First-principles data

P63/mmc NiSb(10-10) on P3121 GeO2(10-10) by r²SCAN+rVV10 => d$_{min}$ (film–substrate) 1.97 Å, interfacial dipole -1.06 eV
ScAuZn (Immm), 197Au Mössbauer spectrum by r2SCAN => nuclear quadrupole splitting of Au 4.42 mm/s, Au-site V$_{zz}$ 41.6 ×10²¹ V/m², EFG asymmetry parameter η at the Au site 0.07
Fe$_3$Co$_4$Pt (P4/mmm) by r²SCAN + SOC => magnetic anisotropy constant K 0.69 MJ/m³, magnetic anisotropy energy (MAE) 0.058 meV per magnetic atom
amorphous Sb$_{26}$Te$_{58}$Se$_{16}$ by r²SCAN with HSE06's shift (remark: a learned potential made the glass; this method failed a lab check: Tauc gap, between like materials) => computed optical band gap E$_g$ from the Tauc plot 0.729 eV
CoIr (I41/amd) by r2SCAN => Ir-site V$_{zz}$ -2.48 ×10²¹ V/m², EFG asymmetry parameter η at the Ir site 0.00
Zn$_2$FeV$_3$O$_8$ (R-3m) by r2SCAN => Curie point 232 K, magnetic ordering temperature in the mean-field approximation 387 K, bandwidth of the spin-wave dispersion 124 meV, spin-wave exchange stiffness D 918 meV Å², exchange stiffness 2.5 pJ/m
Ba$_2$Pd$_2$Pt (Immm) by r2SCAN => Pt-site V$_{zz}$ -22.7 ×10²¹ V/m², EFG asymmetry parameter η at the Pt site 0.83
monoclinic barium carbonate, calculated at 300 K by r2SCAN => phonon frequency below which 90% of the heat is carried for a grain size of 100 nm 136 cm-1